Calculated properties

## an O vacancy in amorphous In-Ga-Zn oxide (In:Ga:Zn = 2:1:1), 171-atom sample no. 3
HISS + transition-state theory with r2SCAN prefactors results
remark: a learned potential made the glass; not checked against measurements
log10 of the diffusion pre-exponential factor D_0 in cm²/s, charge state +2, 100 to 400 °C: 0.3